Calculated properties

r2SCAN+U run on Nb2V4O9 in #60 finished: largest local moment = 2.06 μB, μ_0M_s = 0.00 T, lowest energy among non-FM spin configurations, referenced to FM = -240 meV per magnetic atom